{"compound": "Ti5NbSn2", "space_group": "I4/mmm", "method": "r2SCAN", "g(EF) [per eV per atom]": 0.71}
{"compound": "RuIr3", "space_group": "I4/mmm", "method": "r2SCAN", "bare plasma frequency ωpl [eV]": 9.96, "√⟨v_F²⟩ [×10⁵ m/s]": 7.91, "interconnect figure of merit ρλ [×10⁻¹⁶ Ω m²]": 4.09, "minimum plasma frequency [eV]": 9.84, "largest intraband plasma frequency [eV]": 10.02, "product of resistivity and electron mean free path along the most favourable axis [×10⁻¹⁶ Ω m²]": 4.03}
{"compound": "Ba3Nb2O2(PO4)4", "space_group": "P-1", "method": "r2SCAN", "hole effective mass at 41° from the c* axis [m₀]": 2.8, "m* of holes at 41° from the a-axis [m₀]": 3.0, "effective hole mass along a direction 20 degrees from the crystallographic b axis [m₀]": 14}
{"compound": "MgTaNi2", "space_group": "P4/mmm", "method": "r2SCAN", "E_form [eV per atom]": -0.1}
{"compound": "BaCu2ZrSe4", "space_group": "I222", "method": "r²SCAN+rVV10", "shortest Cu–Se distance [angstrom]": 2.30, "shortest Zr–Se distance [angstrom]": 2.55, "shortest Ba–Se distance [angstrom]": 3.37}
{"compound": "Cs2USeBr5", "space_group": "I4mm", "method": "r²SCAN+U", "magnetic moment [Bohr magnetons per atom]": 0.0}
{"compound": "L21 Co2CrGa", "method": "r2SCAN", "number of electrons in occupied 3d states per Co atom": 7.9, "band center ε_3d − EF of occupied Co states [eV]": -1.81, "number of electrons in occupied 3d states per Cr atom": 5.1, "band center ε_3d − EF of occupied Cr states [eV]": -1.89, "number of electrons in occupied 4s states per Ga atom": 1.2, "band center ε_4s − EF of occupied Ga states [eV]": -7.57}
{"compound": "MgHfPd2Bi2", "space_group": "I-42d", "method": "r2SCAN", "average Bader volume of Mg [Å³]": 6.9, "average Bader volume of Hf [Å³]": 16.1, "average Bader volume of Pd [Å³]": 24.7, "average Bader volume of Bi [Å³]": 31.3}
{"compound": "C18H28Cl4N4O10S2Zn", "space_group": "P-1", "method": "r²SCAN+rVV10", "volume per atom [Å^3/atom]": 10}
{"compound": "YFe2P2", "space_group": "I4/mmm", "method": "r2SCAN", "calculated bandgap energy [eV]": 0.0}
{"compound": "CaTaF7", "space_group": "P21/m", "method": "r2SCAN", "shortest Ta–F distance [angstrom]": 1.91, "shortest Ca–F distance [angstrom]": 2.31}
{"compound": "CaSO4", "space_group": "Pmn21", "method": "r2SCAN", "b-axis hole mass mh,b [m₀]": 1.6, "hole effective mass along the a axis [m₀]": 6.9, "mh* (∥ c) [m₀]": 12}
{"compound": "Mg2Pd5ZnB2", "space_group": "P4/mbm", "method": "r2SCAN", "unscreened free-electron (Drude) plasma energy [eV]": 4.30, "lowest principal unscreened plasma frequency [eV]": 3.69, "energy of the lowest plasmon mode [eV]": 14.10, "−Re(ε)/Im(ε) at a wavelength of 633 nm": 0.85, "solar-weighted absorptance of an optically thick sample [%]": 35, "fraction of daylight transmitted by a 10-nm-thick film [%]": 37}
{"compound": "PdC10N2H8Br2Cl2", "space_group": "P-1", "method": "r²SCAN+rVV10", "elastic stiffness C44 [GPa]": 10.4, "elastic stiffness C55 [GPa]": 13.2, "elastic stiffness C66 [GPa]": 10.3, "elastic stiffness C14 [GPa]": 4.4, "elastic stiffness C15 [GPa]": -8.5, "elastic stiffness C16 [GPa]": -1.1}
{"compound": "K2RaTa2O7", "space_group": "I4/mmm", "method": "r2SCAN", "volume per atom [Å^3/atom]": 15}
{"compound": "NbVMo", "space_group": "Imma", "method": "r2SCAN", "Re εr at 633 nm wavelength": 6.7, "imaginary part of the dielectric constant at a wavelength of 633 nm": 40}
{"compound": "V13Cr3", "space_group": "Amm2", "method": "r2SCAN", "highest spin moment in any atom-centred sphere [μ_B]": 1.71}
{"compound": "HfTi4Ru5", "space_group": "P4/mmm", "method": "r2SCAN", "E_form [eV per atom]": -0.8}
{"compound": "MgRhOsO6", "space_group": "P42nm", "system": "189Os Mössbauer parameters", "method": "r2SCAN", "δ(Os) relative to the ¹⁸⁹Ir source [mm/s]": -1.25}
{"compound": "NbPd15Sn4", "space_group": "P4/mmm", "method": "r2SCAN", "volume per atom [Å^3/atom]": 16}
{"compound": "SrCu3Hf4O12", "space_group": "Im-3", "method": "r2SCAN", "B0 [GPa]": 209}
{"compound": "RbNa2MnCl6", "space_group": "P1", "method": "r²SCAN+U+rVV10", "E_form [eV per atom]": -1.7}
{"compound": "InMo6Se4S4", "space_group": "P1", "method": "r2SCAN", "volume per atom [Å^3/atom]": 20}
{"compound": "Sc3Ti2NbN6", "space_group": "C2/m", "method": "r2SCAN", "volume per atom [Å^3/atom]": 11}